Crystal; Symmetry; Method; Crystallographic density Dx [g/cc]; Mean nearest-neighbour distance [Å]; Lattice parameter a [Å]; Lattice constant b [Å]; Unit-cell parameter c [Å]; Interaxial angle β in the conventional cell [deg]
MgCd3Te2SSe; Pm; r2SCAN; 4.973; 2.639; 7.214; 4.412; 7.636; 90.27
Ca2PbI6; C2/m; r2SCAN+rVV10; 4.691; 3.144; 19.15; 4.497; 8.766; 100.4